Calculated properties

Rh2Zn2Si (space group P4/mbm, #127) by DFT-r2SCAN → real dielectric function ε_1(633 nm) 9.0, ε″(633 nm) 12
Sc3Sb2O2 (space group C2/m) by DFT-r2SCAN → real dielectric function ε_1(633 nm) 10, ε″(633 nm) 10
RbAl2Br8 (space group C2/m, #12) by r2SCAN+rVV10 → real dielectric function ε_1(633 nm) 2.0, ε″(633 nm) 0.09
ordered Zn2Ga0.5Al0.5 (space group F-43m, #216) by DFT-r2SCAN → real dielectric function ε_1(633 nm) -53, ε″(633 nm) 16
RhP3 (space group Im-3) by DFT-r2SCAN → real dielectric function ε_1(633 nm) 22, ε″(633 nm) 3.0
Dy6FeSb2 (space group P-62m, #189) by r2SCAN+rVV10 → real dielectric function ε_1(633 nm) 0.91, ε″(633 nm) 13
Ta2NbS6 (space group C2/m, #12) by r2SCAN+rVV10 → real dielectric function ε_1(633 nm) -2.2, ε″(633 nm) 12
Ba3In2SnBi6 (space group P-3m1, #164) by r2SCAN+rVV10 → real dielectric function ε_1(633 nm) -6.1, ε″(633 nm) 20
La2TiRh3Ge4 (space group P-4m2, #115) by DFT-r2SCAN → real dielectric function ε_1(633 nm) -2.7, ε″(633 nm) 15
V2MoB4 (space group Immm, #71) by DFT-r2SCAN → real dielectric function ε_1(633 nm) -1.5, ε″(633 nm) 19
ScVRh4Ga2 (space group P4/mmm) by DFT-r2SCAN → real dielectric function ε_1(633 nm) 4.1, ε″(633 nm) 22
Y2SnGe2 (space group P4/mbm, #127) by DFT-r2SCAN → real dielectric function ε_1(633 nm) -7.6, ε″(633 nm) 20
FeCo (space group P4mm, #99) by DFT-r2SCAN → real dielectric function ε_1(633 nm) -2.6, ε″(633 nm) 17
TiV2Mn3 (space group P4/mmm, #123) by DFT-r2SCAN → real dielectric function ε_1(633 nm) 4.7, ε″(633 nm) 18
Sc2RhIrGa4 (space group Amm2, #38) by DFT-r2SCAN → real dielectric function ε_1(633 nm) -3.8, ε″(633 nm) 16
NiAuS2 (space group R-3m, #166) by DFT-r2SCAN → real dielectric function ε_1(633 nm) 8.1, ε″(633 nm) 9.3
YZn11 (space group I41/amd, #141) by DFT-r2SCAN → real dielectric function ε_1(633 nm) 0.51, ε″(633 nm) 47
La8Ag2In (space group C2/m, #12) by DFT-r2SCAN → real dielectric function ε_1(633 nm) -12, ε″(633 nm) 22
Mg3Ni2RhIn3 (space group P-62m, #189) by DFT-r2SCAN → real dielectric function ε_1(633 nm) -4.8, ε″(633 nm) 15
La2PdSn (space group Amm2, #38) by DFT-r2SCAN → real dielectric function ε_1(633 nm) -0.23, ε″(633 nm) 17
GaHfTe (space group P4/nmm, #129) by DFT-r2SCAN → real dielectric function ε_1(633 nm) 5.2, ε″(633 nm) 9.0
LaCoRuO6 (space group P312, #149) by r2SCAN+U → real dielectric function ε_1(633 nm) 6.2, ε″(633 nm) 8.7
ZrV4W (space group F-43m, #216) by DFT-r2SCAN → real dielectric function ε_1(633 nm) 4.4, ε″(633 nm) 42
Sr2IrAu3Ge4 (space group P-4m2, #115) by DFT-r2SCAN → real dielectric function ε_1(633 nm) -6.7, ε″(633 nm) 11
ordered SnAs0.8P0.2 (space group I4/mmm, #139) by DFT-r2SCAN → real dielectric function ε_1(633 nm) -10, ε″(633 nm) 55
Sc2CuSi3 (space group Fmmm, #69) by DFT-r2SCAN → real dielectric function ε_1(633 nm) 5.3, ε″(633 nm) 27
Ta2MoCo9 (space group P4/mmm, #123) by DFT-r2SCAN → real dielectric function ε_1(633 nm) 11, ε″(633 nm) 50
SrLaAgIn (space group F-43m) by DFT-r2SCAN → real dielectric function ε_1(633 nm) -2.7, ε″(633 nm) 20
ZrTi6Sb6 (space group P6/mmm, #191) by DFT-r2SCAN → real dielectric function ε_1(633 nm) 5.5, ε″(633 nm) 19
YCuZn2 (space group Cmcm, #63) by DFT-r2SCAN → real dielectric function ε_1(633 nm) -2.5, ε″(633 nm) 22
LaSe2 (space group I4/mmm, #139) by r2SCAN+rVV10 → real dielectric function ε_1(633 nm) 2.4, ε″(633 nm) 2.0
Sr5YS6 (space group C2/m, #12) by r2SCAN+rVV10 → real dielectric function ε_1(633 nm) 2.8, ε″(633 nm) 0.26